Computed values

Within r²SCAN, Sr(N3)2 (Fddd) (at 300 K) is found to have a four phonon percent of heat carrying phonons scattering of 9 and a tunnelling percent of conductivity of 12.